Formula; Space group; Functional; Remark; Result
MoO(SO4); P-1; hybrid DFT (HSE06); -; maximum absolute local magnetic moment on Mo (atomic-sphere integration) 1.53 μ_B
Ta3Mo; Pmma; DFT (r2SCAN); metallic, and in good metals electrons carry most of the heat; "bulk-to-shear modulus ratio 3.05; compressional wave velocity 4.54 km/s; speed of sound (transverse waves) 2.17 km/s; vm 2.44 km/s; Debye temperature θD 280 K; minimum lattice thermal conductivity κ_min 0.74 W/(m K)"
Ag2CuUCl8; P2/m; hybrid DFT (HSE06); -; calculated bandgap energy 1.12 eV
MnFe3; P63/mmc; DFT (r2SCAN); -; "intraband plasma frequency 3.03 eV; RMS Fermi velocity 2.29 ×10⁵ m/s; electrical resistivity times electron MFP 15.2 ×10⁻¹⁶ Ω m²; smallest intraband plasma frequency 2.82 eV; maximum plasma frequency 3.42 eV; ρλ along the most favorable axis 11.6 ×10⁻¹⁶ Ω m²"
Ba2Zn2Si; C2/m; DFT (r2SCAN); -; "barium 5d density of states at the Fermi energy per eV per barium atom 0.78; zinc 3d density of states at the Fermi energy per eV per zinc atom 0.008; silicon 3p density of states at the Fermi energy per eV per silicon atom 0.41"
NiPtSn2; P-3m1; DFT (r2SCAN); -; "intraband plasma frequency 7.04 eV; RMS Fermi velocity 9.31 ×10⁵ m/s; electrical resistivity times electron MFP 9.55 ×10⁻¹⁶ Ω m²; smallest intraband plasma frequency 5.16 eV; maximum plasma frequency 7.82 eV; ρλ along the most favorable axis 7.73 ×10⁻¹⁶ Ω m²"
CaIn2HfO6; R3; DFT (r2SCAN); -; "dNN(Hf–O) 2.07 Å; dNN(In–O) 2.11 Å; dNN(Ca–O) 2.27 Å"
Y3Mg2RhIr2Zn; Amm2; DFT (r2SCAN); -; bulk modulus 101 GPa
K3Cr2P3S12; P21/c; r2SCAN+rVV10; -; "average partial charge on potassium by Bader partitioning 0.85 e; average partial charge on chromium by Bader partitioning 1.41 e; average partial charge on phosphorus by Bader partitioning 1.65 e; average partial charge on sulfur by Bader partitioning -0.86 e"
K2Tm(CO3)(PO4); P21/m; DFT (r2SCAN); -; "dNN(C–O) 1.24 Å; dNN(P–O) 1.54 Å; dNN(Tm–O) 2.19 Å; dNN(K–O) 2.58 Å"
YHfCo2; P4/mmm; DFT (r2SCAN); -; "ε1 at 633 nm 8.1; ε2 at 633 nm 17"
RhGa2Al; Cmcm; DFT (r2SCAN); metallic, and in good metals electrons carry most of the heat; "bulk-to-shear modulus ratio 2.39; compressional wave velocity 5.01 km/s; speed of sound (transverse waves) 2.59 km/s; vm 2.90 km/s; Debye temperature θD 350 K; minimum lattice thermal conductivity κ_min 0.93 W/(m K)"
Sr2In5Sn; I4mm; DFT (r2SCAN); -; "interband ε2 at 3 eV 12; interband ε2 at 5 eV 4.3"
Bi2Ge2O7; C2/m; hybrid DFT (HSE06); -; calculated bandgap energy 3.16 eV
Ba2Pd4AgSn3; P-4m2; DFT (r2SCAN); -; "barium 5d density of states at the Fermi energy per eV per barium atom 0.56; palladium 4d density of states at the Fermi energy per eV per palladium atom 0.26; silver 4d density of states at the Fermi energy per eV per silver atom 0.055; tin 5s density of states at the Fermi energy per eV per tin atom 0.050; tin 5p density of states at the Fermi energy per eV per tin atom 0.80"
La2ZnO4; C2/m; DFT (r2SCAN); -; effective mass of electrons 0.59 m_0